Simulation summary

With PET-OMat-S (machine-learned potential), we obtain for wurtzite BeSe [P6₃mc, #186] a Debye temperature derived from elastic moduli of 458.1 K.